ionization equilibrium C<sub>3</sub>H<sub>4</sub>N<sub>2</sub> ⇌ H⁺ + C<sub>3</sub>H<sub>3</sub>N<sub>2</sub>⁻ (aqueous), ligand, in any protonation state: imidazole by r2SCAN-D4/SMD//B3LYP-D4 with 12 explicit outer waters (remark: the method's mean absolute error on like measurements is 2.0 log units) => acid dissociation exponent at 25 °C 13.9
aqueous equilibrium [Ce(NH3)(H2O)8]⁴⁺ ⇌ [Ce(NH3)(OH)(H2O)7]³⁺ + H⁺ by ωB97M-V/C-PCM//B3LYP-D4 with no outer waters and a literature proton hydration energy (remark: the same calculation in ωB97M-V/SMD missed its lab check) => acid dissociation exponent at 25 °C -18.5
loss of H⁺ from [Si(C<sub>4</sub>H<sub>4</sub>O<sub>6</sub>)(OH)<sub>3</sub>]⁻ to give [Si(C<sub>4</sub>H<sub>3</sub>O<sub>6</sub>)(OH)<sub>3</sub>]²⁻ in aqueous solution, ligand, in any protonation state: L-tartrate by LC-ωPBE-D3(BJ)/SMD//B3LYP-D4 with no outer waters and a literature proton hydration energy (remark: the same calculation in ωB97M-V/SMD missed its lab check; the method's mean absolute error on like measurements is 4.1 log units) => acid dissociation exponent at 25 °C 5.4
ionization of the monoanion [CeF4(H2O)2]⁻ to the dianion [CeF4(OH)(H2O)]²⁻ and H⁺ in aqueous media by PBE0-D3(BJ)/SMD//B3LYP-D4 with no outer waters and a literature proton hydration energy (remark: the same calculation in ωB97M-V/SMD missed its lab check; the method's mean absolute error on like measurements is 4.1 log units) => acid dissociation exponent at 25 °C 18.5
acid dissociation [TiO(HPO<sub>4</sub>)(H<sub>2</sub>O)<sub>4</sub>] ⇌ [Ti(HPO<sub>4</sub>)(OH)<sub>3</sub>(H<sub>2</sub>O)<sub>2</sub>]⁻ + H⁺ in water, ligand, in any protonation state: phosphate by DLPNO-CCSD(T)/CBS//B3LYP-D4 plus ωB97M-V/SMD solvation with no outer waters and a literature proton hydration energy (remark: the same calculation in ωB97M-V/SMD missed its lab check; the method's mean absolute error on like measurements is 4.4 log units) => acid dissociation exponent at 25 °C 8.0
the aqueous equilibrium [SiF2(OH)2] + H2O ⇌ [SiF2(OH)3]⁻ + H⁺ by r2SCAN-D4/SMD//B3LYP-D4 with no outer waters and a literature proton hydration energy (remark: the same calculation in ωB97M-V/SMD missed its lab check; the method's mean absolute error on like measurements is 4.0 log units) => acid dissociation exponent at 25 °C 4.0
aqueous equilibrium [Bi(C3H4N2)(H2O)7]³⁺ ⇌ [Bi(C3H4N2)(OH)(H2O)5]²⁺ + H2O + H⁺, ligand, in any protonation state: imidazole by PBE0-D3(BJ)/SMD//B3LYP-D4 with no outer waters and a literature proton hydration energy (remark: the same calculation in ωB97M-V/SMD missed its lab check; the method's mean absolute error on like measurements is 4.1 log units) => acid dissociation exponent at 25 °C 0.7
acid–base equilibrium C<sub>8</sub>H<sub>5</sub>O<sub>4</sub>⁻ ⇌ H⁺ + C<sub>8</sub>H<sub>4</sub>O<sub>4</sub>²⁻ in aqueous medium, ligand, in any protonation state: phthalate by ωB97M-V/C-PCM//B3LYP-D4 with no outer waters and a literature proton hydration energy (remark: the same calculation in ωB97M-V/SMD missed its lab check) => acid dissociation exponent at 25 °C 8.7
the aqueous equilibrium [Zn(NO3)(H2O)5]⁺ ⇌ [Zn(NO3)(OH)(H2O)3] + H2O + H⁺, ligand, in any protonation state: nitrate by r2SCAN-D4/SMD//B3LYP-D4 with 12 explicit outer waters (remark: the same calculation in ωB97M-V/SMD missed its lab check; the method's mean absolute error on like measurements is 2.6 log units) => acid dissociation exponent at 25 °C 5.2
the aqueous equilibrium [GeF2(OH)2(H2O)2] ⇌ [GeF2(OH)3]⁻ + H2O + H⁺ by r2SCAN-D4/SMD//B3LYP-D4 with 12 explicit outer waters (remark: the same calculation in ωB97M-V/SMD missed its lab check; the method's mean absolute error on like measurements is 2.6 log units) => acid dissociation exponent at 25 °C 2.0
aqueous equilibrium [NbO(OH)4(H2O)]⁻ ⇌ [NbO2(OH)3]²⁻ + H2O + H⁺ by DLPNO-CCSD(T)/CBS//B3LYP-D4 plus ωB97M-V/SMD solvation with no outer waters and a literature proton hydration energy (remark: the same calculation in ωB97M-V/SMD missed its lab check; the method's mean absolute error on like measurements is 4.4 log units) => acid dissociation exponent at 25 °C 14.9
aqueous equilibrium C2H10N2²⁺ ⇌ C2H9N2⁺ + H⁺, ligand, in any protonation state: ethylenediamine by ωB97M-V/SMD//B3LYP-D4 with 12 explicit outer waters (remark: the method's mean absolute error on like measurements is 1.1 log units; a structure keeps a stray imaginary mode) => acid dissociation exponent at 25 °C 7.8, standard-state reaction Gibbs free energy (25 °C) 44.2 kJ/mol
WO(O<sub>2</sub>)(OH)<sub>2</sub>(H<sub>2</sub>O)<sub>2</sub>(aq) = WO<sub>2</sub>(O<sub>2</sub>)(OH)⁻ + 2 H<sub>2</sub>O + H⁺, ligand, in any protonation state: peroxide by ωB97M-V/SMD//B3LYP-D4 with 12 explicit outer waters (remark: this method missed its lab check; the method's mean absolute error on like measurements is 1.6 log units) => acid dissociation exponent at 25 °C 5.3, standard-state reaction Gibbs free energy (25 °C) 30.5 kJ/mol
the aqueous equilibrium [Sn(OH)(H2O)3]⁺ ⇌ [Sn(OH)2(H2O)] + H2O + H⁺ by DLPNO-CCSD(T)/CBS//B3LYP-D4 plus ωB97M-V/SMD solvation with no outer waters and a literature proton hydration energy (remark: the same calculation in ωB97M-V/SMD missed its lab check; the method's mean absolute error on like measurements is 4.4 log units) => acid dissociation exponent at 25 °C 1.9
ionization equilibrium C<sub>5</sub>H<sub>8</sub>O<sub>2</sub> ⇌ H⁺ + C<sub>5</sub>H<sub>7</sub>O<sub>2</sub>⁻ (aqueous), ligand, in any protonation state: acetylacetonate by ωB97M-V/SMD//B3LYP-D4 with 12 explicit outer waters (remark: the method's mean absolute error on like measurements is 1.1 log units) => acid dissociation exponent at 25 °C 9.4, standard-state reaction Gibbs free energy (25 °C) 53.5 kJ/mol
acid–base equilibrium HSO<sub>4</sub>⁻ ⇌ H⁺ + SO<sub>4</sub>²⁻ in aqueous medium, ligand, in any protonation state: sulfate by ωB97M-V/C-PCM//B3LYP-D4 with no outer waters and a literature proton hydration energy (remark: the same calculation in ωB97M-V/SMD missed its lab check) => acid dissociation exponent at 25 °C 9.4